With LDA, we obtain for Ru₃Nb (space group Pm3̄m, cubic) (at the lattice parameters of NbNi₃) a density of states within about 0.2 eV of the Fermi level of 0.864 states/eV per atom and a mean Fermi velocity of 6.127 10⁵ m/s.
With r2SCAN-L, we obtain for TiRuCu4 (space group F-43m) a density of states within about 0.2 eV of the Fermi level of 1.043 states/eV per atom.
With r2SCAN+rVV10, we obtain for Mo₂W (space group Fd3̄m, cubic) a density of states within about 0.2 eV of the Fermi level of 1.202 states/eV per atom.
Calculations on Pd₃CaB (space group P4mm, tetragonal) with r²SCAN yield a density of states within about 0.2 eV of the Fermi level of 0.340 states/eV per atom.